Relaxed structures from a DFT study of a free-standing (010) film of 6 cation layers cut from polar orthorhombic (Pca21) Hf0.5Zr0.5O2; polar axis c, Hf and Zr in alternate planes, with 2 NH3 taken up on each face per 27 Å² cell

They can include metastable forms, forms that only their symmetry keeps from distorting, and reference structures, such as a clean host or a free molecule. Many lattices were held, and may come from another functional. Learned potentials proposed many of the starting structures, and made any amorphous part.

A film (12 H, 6 Hf, 4 N, 24 O and 6 Zr atoms), relaxed in r2SCAN+rVV10:
52
Lattice="5.0614 0 0 -0.0189 5.2481 0 0 0 31.9" pbc="T T F"
H 3.351 2.527 6.981
H 0.316 5.178 7.162
H 2.636 3.96 7.423
N 2.802 2.997 7.692
H 0.291 3.629 7.746
H 1.898 2.515 7.787
N 0.247 4.609 7.999
H 3.773 0.051 8.431
O 3.01 0.626 8.744
O 0.444 1.876 8.811
Hf 1.182 0.195 9.752
Zr 3.815 2.41 9.754
O 5.025 3.872 10.72
O 2.48 3.989 10.654
O 2.471 1.372 11.113
O 4.998 1.247 11.178
Hf 1.226 2.798 12.078
Zr 3.715 5.062 12.086
O 3.059 3.279 13.044
O 0.54 4.536 13.078
O 3.075 0.659 13.814
O 0.563 1.92 13.796
Hf 1.231 0.171 14.784
Zr 3.758 2.453 14.777
O 5.025 3.855 15.75
O 2.48 4.014 15.742
O 5.034 1.232 16.15
O 2.489 1.39 16.157
Hf 1.222 2.795 17.116
Zr 3.749 5.077 17.123
O 3.066 3.283 18.086
O 0.554 4.545 18.104
O 0.551 1.913 18.822
O 3.07 0.655 18.856
Hf 1.237 0.174 19.822
Zr 3.726 2.438 19.814
O 4.991 3.872 20.722
O 2.463 3.997 20.787
O 5.037 1.248 21.18
O 2.492 1.366 21.246
Hf 1.175 2.82 22.148
Zr 3.808 5.035 22.147
O 0.437 4.5 23.089
O 3.003 3.251 23.156
H 3.766 2.676 23.468
N 0.259 1.985 23.901
H 1.891 5.14 24.114
N 2.814 0.374 24.208
H 0.303 1.005 24.153
H 2.647 1.338 24.476
H 0.327 2.554 24.738
H 3.345 5.153 24.919

A film (12 H, 6 Hf, 4 N, 24 O and 6 Zr atoms), relaxed in r2SCAN+rVV10:
52
Lattice="5.0614 0 0 -0.0189 5.2481 0 0 0 31.8" pbc="T T F"
H 3.356 2.538 6.975
H 0.319 5.189 7.151
H 2.641 3.971 7.415
N 2.807 3.008 7.685
H 0.294 3.64 7.736
H 1.902 2.527 7.779
N 0.251 4.62 7.989
H 3.777 0.063 8.423
O 3.015 0.637 8.739
O 0.447 1.886 8.803
Hf 1.185 0.206 9.742
Zr 3.818 2.421 9.748
O 2.483 3.999 10.647
O 5.029 3.883 10.712
O 2.474 1.382 11.106
O 5.002 1.258 11.171
Hf 1.229 2.808 12.069
Zr 3.719 5.071 12.079
O 3.063 3.287 13.035
O 0.544 4.546 13.069
O 3.079 0.667 13.806
O 0.565 1.93 13.787
Hf 1.232 0.181 14.775
Zr 3.763 2.461 14.767
O 5.029 3.866 15.739
O 2.48 4.023 15.733
O 5.038 1.242 16.147
O 2.491 1.399 16.143
Hf 1.23 2.806 17.1
Zr 3.747 5.085 17.119
O 3.081 3.283 18.065
O 0.55 4.548 18.101
O 3.072 0.668 18.841
O 0.551 1.927 18.817
Hf 1.206 0.195 19.814
Zr 3.763 2.452 19.801
O 2.443 3.994 20.695
O 5.008 3.892 20.765
O 5.044 1.278 21.229
O 2.493 1.365 21.188
Hf 1.282 2.844 22.079
Zr 3.7 5.036 22.172
O 3.003 3.334 23.052
O 0.54 4.599 23.116
H 1.298 5.139 23.506
N 2.839 0.582 23.986
H 4.472 2.665 24.029
N 0.337 2.221 24.114
H 2.841 1.567 24.227
H 0.211 1.256 24.397
H 2.958 0.024 24.825
H 0.87 2.719 24.818

A film (12 H, 6 Hf, 4 N, 24 O and 6 Zr atoms), relaxed in r2SCAN+rVV10:
52
Lattice="5.0614 0 0 -0.0189 5.2481 0 0 0 31.8" pbc="T T F"
H 0.869 0.103 7.027
H 2.941 2.654 7.021
H 0.193 3.887 7.451
H 2.824 4.197 7.617
N 0.319 4.853 7.732
H 4.473 0.048 7.821
N 2.823 3.213 7.86
H 1.303 2.522 8.34
O 0.545 1.982 8.731
O 3.008 0.717 8.794
Zr 3.705 2.419 9.675
Hf 1.286 0.227 9.766
O 5.029 3.909 10.615
O 2.477 3.995 10.656
O 5.012 1.276 11.081
O 2.447 1.375 11.151
Hf 1.193 2.826 12.029
Zr 3.749 5.082 12.042
O 3.06 3.297 13.002
O 0.54 4.559 13.023
O 0.557 1.932 13.743
O 3.09 0.663 13.78
Hf 1.235 0.19 14.74
Zr 3.754 2.466 14.725
O 5.028 3.874 15.691
O 2.475 4.028 15.696
O 5.037 1.25 16.109
O 2.484 1.404 16.104
Hf 1.226 2.814 17.059
Zr 3.745 5.09 17.075
O 3.082 3.287 18.02
O 0.549 4.556 18.056
O 3.071 0.673 18.798
O 0.551 1.935 18.777
Hf 1.203 0.202 19.77
Zr 3.759 2.458 19.758
O 2.439 4 20.649
O 5.004 3.9 20.718
O 2.488 1.371 21.143
O 5.04 1.286 21.185
Hf 1.278 2.851 22.034
Zr 3.696 5.044 22.125
O 3 3.341 23.006
O 0.537 4.607 23.068
H 1.295 5.146 23.46
N 2.834 0.589 23.94
H 4.465 2.673 23.98
N 0.331 2.229 24.067
H 2.836 1.573 24.182
H 0.203 1.263 24.349
H 2.952 0.03 24.779
H 0.862 2.726 24.773
